Task: estimate the ωB97M-V//ωB97X-D3(BJ) result for the gas-phase dissociative electron attachment e⁻ + W(vinyl)F5 → W(vinyl)F4⁻ (rearranged) + F (remark: not checked against measurements; a ground state's spin is unsure).
Answer: thermochemical threshold at 0 K 1.88 eV

Task: estimate the ωB97M-V//ωB97X-D3(BJ) result for the gas-phase dissociative ionization e⁻ + SiFCl2I → SiFClI⁺ + Cl + 2 e⁻ (remark: not checked against measurements).
Answer: thermochemical threshold at 0 K 12.48 eV